According to r²SCAN, lanthanum ruthenium silicide (LaRuSi2) (space group #11) has a mean atomic volume of 19.1 Å³ per atom. At the r²SCAN level, calcium magnesium sulfide (CaMgS2) (space group #166) shows a mean atomic volume of 20.2 Å³ per atom.